Computed values

B2 IrAl
functional: DFT-PBE
remark: without LO-TO splitting
highest-frequency Γ mode without LO–TO splitting: 293 cm-1